First-principles data

We ran DFT-r2SCAN on Nb4W (space group Fmmm) and found that its volume per atom is 17.5 Å³/atom.
We ran anisotropic Eliashberg theory in PBEsol on DyIr3B2 (space group P6/mmm) and found that its superconducting transition temperature from anisotropic Eliashberg theory is 6.3 K.